Computed values

compound, symmetry, case, experiment, theory, remark, result
4H-silicon carbide, -, "interstitial F paired with Al substituting for Si, at the h site of Si, total magnetic moment 0 μ_B for q = 0 and 1 μ_B for q = -1, metastable configuration for q = 0", -, HSE06, one charge is never the lowest (negative U), acceptor ionization energy (0/−1) 1.96 eV; (0/−1) charge transition level below the CBM 1.18 eV
α-Al2O3, R-3c, "Mg on Al's site, net spin 1 μB at charge 0 and 0 μB at charge -1", "Al2O3 (sapphire, R-3c): defect level above the valence band 0.7 eV (single crystal, for Mg, 220 to 300 K, acceptor, thermal energy to free trapped hole, compensated crystals after UV excitation, thermal recombination kinetics)", r²SCAN, depends on the cell's size; this method missed its lab check, acceptor ionization energy (0/−1) 0.20 eV; (0/−1) charge transition level below the CBM 6.95 eV
cubic scandium oxide, Ia-3, "Co substituting for Sc, lattice site of multiplicity 8 and Wyckoff letter a, bonded to 6 O, bond lengths averaging 2.12 Å", -, G₀W₀@r2SCAN + r2SCAN relaxation energies, less sure for a partly filled d or f shell; the host's gap may be too narrow; not converged with the cell's size; not checked against measurements, (+1/0) charge transition level above the VBM 1.67 eV
wurtzite ZnO, P63mc, "Pt on Zn's site, net spin 1 μB at charge +1 and 0 μB at charge 0", -, DD-r2SCAN, the spin is unsure, (+1/0) charge transition level above the VBM 2.25 eV; donor ionization energy (+1/0) 1.10 eV
diamond (carbon), -, interstitial Zn, -, G₀W₀@r2SCAN + r2SCAN relaxation energies, a lower state may be missing; an unsure finite-size correction; the host's gap may be too narrow; not converged with the cell's size; not checked against measurements, (+2/0) charge transition level above the VBM 1.56 eV
Si_S point defect in suspended monolayer 1T-ZrS₂, -, -, -, r2SCAN+rVV10, depends on the cell's size; a carrier spreads over the cell; one charge is never the lowest in HSE06 (negative U); such values missed their lab check, acceptor ionization energy (0/−1) 1.60 eV; (0/−1) charge transition level below the CBM -0.06 eV; charge-state transition energy E(0/-1) on the absolute vacuum scale -5.20 eV
rhombohedral barium titanate, -, interstitial Si, -, DD-RSH-CAM, a lower state may be missing; this method missed its lab check, (+4/+2) charge transition level above the VBM 3.45 eV; (+4/+2) charge transition level below the CBM 1.74 eV
single interstitial Ga atom in a-ZrO₂, -, mean over the most stable site of each cell, -, PBEsol on r2SCAN geometries, "not checked against measurements; a learned potential made the glass; a charge between them is left out, as it didn't stay on the guest", (+3/+1) charge transition level above the VBM 2.62 eV